Simulation summary

Task: estimate the r2SCAN+U result for CoMnO<sub>4</sub>Zn<sub>2</sub> in Pc.
Answer: formation enthalpy -1.65 eV/atom

Task: estimate the r2SCAN, Reuss's bound at 300 K result for Ti3Mo2C3N2 in P63/mmc.
Answer: bulk modulus (Reuss bound) at room temperature calculated with r²SCAN 305.1 GPa

Task: estimate the r²SCAN result for inverse Heusler GaMnTi<sub>2</sub>.
Answer: crystallographic density D<sub>x</sub> 5.95 g/cm^3, signed distance to the hull of all other phases (positive above) -18 meV per atom, cohesion energy 4.25 eV/atom and electronic DOS g(E<sub>F</sub>) 0.05 per eV per atom

Task: estimate the GGA-PBEsol result for Cr<sub>5</sub>MnN<sub>3</sub> in Cm.
Answer: crystallographic density D<sub>x</sub> 7.07 g/cm^3, signed distance to the hull of all other phases (positive above) 19 meV per atom and electronic DOS g(E<sub>F</sub>) 0.95 per eV per atom

Q: What does r²SCAN give for La2NiRuO6 in P21/c?
A: The E(lowest collinear) − E(spin spiral) is 0.0 meV per magnetic atom, the spin-spiral rotation angle per unit length is 0 ° per nm, the deviation from collinearity of the nearest mutually rotated spins in the spin spiral is 0.00 deg and the portion of the energy cost of twisting the magnetic order offset by frustrated couplings is 85 %.

Q: What does r²SCAN give for Al<sub>8</sub>Fe<sub>4</sub>Sm in P1?
A: The incompressibility is 110 GPa.

Q: What does r²SCAN give for Li<sub>2</sub>Se in Pnma?
A: The magnetization M is 0.00 μB/atom.

Q: What does r²SCAN give for Mg<sub>3</sub>Mo in P4/nmm?
A: The average volume per atom is 20.4 Å3/atom.